We ran transition-state theory on r²SCAN+rVV10 on the reaction hexyne → C6H9* + H* (by C-H scission; hexyne = 3-hexyne) on bare platinum(111) (1.07 nm² periodic slab, gas held at 10 Pa) (remark: this method missed its lab check on sticking probabilities; its electronic state is in doubt) and found that its Arrhenius activation energy E_a with the adsorbed state as initial state, T = 250 °C is 0.71 eV, its log10 of the prefactor of the reaction from the adsorbed state in s⁻¹ at 250 °C is 12.7, its log k (base 10, k in s⁻¹) for the surface reaction from the adsorbed state at 250 °C is 5.9, its log10(k_rev/s⁻¹) at 250 °C is 4.8 and its log10 of the fraction of impinging molecules that react at 250 °C is 0.0.
We ran harmonic transition-state theory on rev-vdW-DF2 on N₂(ads) → 2 N(ads) on mixed-terminated (Co/Si) CoSi(100) (remark: this method missed its lab check on barriers) and found that its log10 k_fwd (s⁻¹) at 200 °C is -15.5, its log10 k_fwd (s⁻¹) at 300 °C is -10.8, its log10 k_fwd (s⁻¹) at 400 °C is -7.4, its base-10 logarithm of the per-site reverse rate constant in s⁻¹ at 300 °C and unit coverages is -2.2 and its log10 of the reactive uptake coefficient per gas-surface collision at T = 300 °C is -17.9.
We ran TASK on r²SCAN geometries on SiGe (F-43m) with B on 0.926% of the Ge sites (2.2×10²⁰ cm⁻³) (ordered alloy, periodic array of neutral dopants, at the undoped r2SCAN lattice, no spin-orbit coupling) (remark: not checked against measurements) and found that its dopant-induced VB edge shift (host-core reference) is 0.024 eV, its valence-band-edge spectral weight after doping is 100 %, its B character at the top of the valence band is 0.6 %, its host-core-aligned shift of the conduction band minimum (CBM) with doping is 0.014 eV, its fraction of spectral weight preserved at the conduction band edge is 99 % and its percentage contribution of boron to the conduction band minimum (CBM) is 0.1 %.
When an interstitially incorporated N₂ molecule in amorphous gallium-zinc oxide (Ga:Zn molar ratio of 2:1) (void-adjacent site, q = 0 geometry: N₂ molecule, no metal bond on one N, d(N–Zn) = 2.50 Å for the other, E_F = E_CBM, referenced to gas-phase N₂) is calculated with r²SCAN (remark: a learned potential made the glass; not checked against measurements; without dispersion; one site in one model), the formation energy in charge state 0 is 0.68 eV.